α-quartz SiO2, Ga–S defect pair (Ga_Si–S_O), C1-symmetric defect with net charge +2 | PBEsol at r²SCAN's lattice | bond length S-O (at the defect) 1.608 Å